a-In–Ga–Zn–O with cation ratio In:Ga:Zn = 1:4:1, Ga atom (bonded to 4 O; 2.80 Å from the defect) at interstitial H (charge -1; as H on metal; nearest metals In at 1.9 Å, In at 2.1 Å, Ga at 2.8 Å, In at 3.0 Å and Ga at 3.0 Å)
functional: r²SCAN
remark: such values missed their lab check; a learned potential made the glass; usually not the lowest form at this charge
NQCC C_Q for Ga-71: 11.3 MHz
EFG asymmetry parameter η: 0.89